First-principles data

r2SCAN+rVV10 predicts that the reaction O-H* + Ru(EtCp)2 → O-Ru(EtCp)* + EtCpH (Ru(EtCp)2 = bis(ethylcyclopentadienyl)ruthenium) at a full inhibitor layer of dichlorodimethylsilane (bound by SiMe2Cl2 + H* → SiC2H6Cl* + HCl; 2.8 per nm²), less one molecule per cell, on amorphous SiO2 with 4.1×10¹⁴ OH/cm² (cell footprint 1.45 nm²) (remark: one patch of a glass that a learned potential made; the slab has a lower form) has a partial charge of the reacting O atom at the transition state from Bader analysis of -1.56 e, a partial charge of the reacting H atom at the transition state from Bader analysis of 0.24 e, a partial charge of the reacting Ru atom at the transition state from Bader analysis of 0.79 e and a partial charge of the reacting C atom at the transition state from Bader analysis of -0.13 e.

r2SCAN+rVV10 predicts that the etch step *Al + *OH + HBr(g) → *Al-Br + H2O(g) (HBr turning OH into H2O; once the site has reacted with 1 HBr) on α-Al2O3 (0001) surface without adsorbates (computational cell spanning 1.37 nm² in the surface plane) (remark: charges from the smooth valence density) has a net atomic charge of the reacting O in the TS from Bader analysis of -1.50 e, a net atomic charge of the reacting Br in the TS from Bader analysis of -0.36 e and a net atomic charge of the reacting H in the TS from Bader analysis of 0.33 e.

r2SCAN+rVV10 predicts that the etch step CF3I(g) → CF3 (on 1 Hf and 1 O) + I (on 1 Hf) (CF3I breaking its C-I bond) on clean surface of amorphous HfO2 (simulation cell with a 1.19 nm² cross-section parallel to the surface) (remark: one patch of a glass that a learned potential made) has a TS Bader partial charge on the reacting O atom of -1.25 e, a TS Bader partial charge on the reacting Hf atom of 2.62 e, a TS Bader partial charge on the reacting C atom of 2.29 e and a TS Bader partial charge on the reacting I atom of -0.37 e.